DFT results

[PBEsol] CdAuNi2 (P4/mmm) (remark: doubtful: the average over energy may be far from the value at the Fermi level itself, and can even change the other way): N(E) within ~0.2 eV of EF = 0.887 states/eV per atom
[r2SCAN] BaGe2Sn3 (P6/mmm): ρ × λ parallel to the c axis = 9.464 10⁻¹⁶ Ω m²